Ti2Pb2Rb2O7 (No. 164) by HSE06 -> calculated band gap 4.23 eV
Ce2SeS (R-3m) by HSE06 -> calculated band gap 0.00 eV
SrY3B4O12 (No. 155) by r²SCAN -> calculated band gap 0.00 eV
Cs2BaCo2O6 (C2/m) by HSE06 -> calculated band gap 2.37 eV
HfAc2SrO6 (No. 146) by r²SCAN -> calculated band gap 4.42 eV
V2DyPmO8 (No. 119) by HSE06 (remark: 4f levels left out) -> calculated band gap 4.50 eV
V4OF11 (C2) by r²SCAN+U -> calculated band gap 0.77 eV
CrIn3Tl3Cl8 (No. 12) by r²SCAN+U+rVV10 -> calculated band gap 1.57 eV
CrPO5H (No. 2) by HSE06 -> calculated band gap 1.63 eV
HgSrGeS4 (No. 40) by HSE06 -> calculated band gap 2.91 eV
CsGdPo2 (R-3m) by r²SCAN+rVV10 -> calculated band gap 1.37 eV
GaBaH5 (No. 4) by GW (G0W0 from r²SCAN) -> calculated band gap 5.31 eV
PuY2Na3Se6 (No. 12) by HSE06 -> calculated band gap 2.45 eV
UScRa2O6 (No. 225) by HSE06 -> calculated band gap 4.04 eV
ZrCeCa2N4 (No. 10) by HSE06 -> calculated band gap 1.74 eV
TiTl2TeO6 (No. 146) by HSE06 -> calculated band gap 2.08 eV